{"compound": "BaCaBiF", "space_group": "No. 129", "method": "PBEsol+D3", "minimum optical phonon frequency ω_min at the Γ point (imaginary modes negative) [cm-1]": 43.71}
{"compound": "CaPbSO6", "space_group": "No. 149", "method": "DFT-HSE06", "minimum optical phonon frequency ω_min at the Γ point (imaginary modes negative) [cm-1]": 80.69}
{"compound": "SrNi2Al", "space_group": "No. 166", "method": "SCAN+rVV10", "ΔHf [eV/atom]": -0.36}
{"compound": "SrCaI4", "space_group": "No. 10", "system": "-2% (100) biaxial strain", "method": "DFT (LDA)", "calculated minimum direct band gap [eV]": 3.522}